DFT results

compound	symmetry	system	theory	remark	result
In3Mg3SiGe	#6	m/n superlattice, m = 1, n = 1	r²SCAN+D3(BJ)	doubtful: it includes the strain energy of another functional's geometry	formation energy 0.03 eV per atom
EuCd2SbAs	P-3m1	2 + 2 superlattice	LDA	-	average DOS within approximately ±0.4 eV of the Fermi level 0.555 states/eV per atom; spin polarization P close to the Fermi level 75.04 %; maximum atom-resolved spin moment 6.772 μB